Crystal	Symmetry	Theory	Result
orthorhombic HgZnSn₂Sb₄	Aem2	GGA-PBEsol	density of states within about 0.4 eV of the Fermi energy 0.149 states/eV per atom; energy relative to the I4̄ ordering 14.51 meV per atom
tetragonal Al₂Ge₂O₇	P4₃2₁2	DSH	calculated bandgap energy 6.88 eV